Simulation summary

Q: What does r²SCAN+rVV10 give for a substrate-free ZrO2 film 3 cation layers thick, cut parallel to the (101) plane of the non-polar Pbcn crystal (indexed on a 5.0 × 5.6 × 5.2 Å cell, bare) (remark: not checked against measurements; the Pbcn crystal isn't quite a minimum; the film left that phase as it relaxed, and what it became depends on the search; the k-mesh can miss a band edge)?
A: The ionization energy of the surface with the higher vacuum level is 7.00 eV, the E_vac − E_VBM at the surface with the lower E_vac is 6.94 eV, the E_vac − E_CBM at the surface with the higher vacuum level is 2.67 eV, the E_EA on the low-vacuum-level side of the slab is 2.61 eV and the calculated E_g (counting any surface states) is 4.33 eV.

Task: estimate the one-shot HSE06 on r²SCAN+rVV10 orbitals and geometries result for a free-standing (100) film of 6 cation layers cut from polar orthorhombic (Pca21) HfO2 (polar axis c, at -3% biaxial strain, bare) (remark: this method missed its lab check; the k-mesh can miss a band edge).
Answer: ionization energy (IE) from the bulk VBM to the mean vacuum level of the two faces 8.92 eV

Q: What does HSE06 on r²SCAN+rVV10 geometries give for a free-standing (010) film of 6 cation layers cut from polar orthorhombic (Pca21) Hf0.5Zr0.5O2 (polar axis c, Hf and Zr in alternate planes, with 1 × (O replaced by 2 Cl) on each face per 27 Å² cell) (remark: not checked against measurements; the k-mesh can miss a band edge)?
A: The mean ionization potential (IP) of the top and bottom surfaces is 8.39 eV, the χ (mean of both faces) is 3.97 eV and the calculated E_g (counting any surface states) is 4.43 eV.